Calculated properties

Mg2Hg2Zn3Te7 [R3m] / DFT-PBEsol / hole mass (harmonic mean over directions): 0.194 m_e / shear modulus (Hill average): 15.81 GPa / Young's modulus (Hill average): 42.22 GPa / elastic constant C11: 67.57 GPa / elastic constant C12: 31.60 GPa
TiCoSi [P4/nmm], at 5 GPa / DFT-HSE06 / volume: 13 Å³/atom
Ni₄AgIn [Cmmm, orthorhombic] / DFT-r2SCAN / volume: 13 Å³/atom
TiCoNiAl3 [I4/mmm] / PBEsol+SOC / density of states within about 0.4 eV of the Fermi level: 0.688 states/eV per atom / largest spin moment on one atom: 0.316 μB / largest orbital moment on one atom, in size: 0.022 μB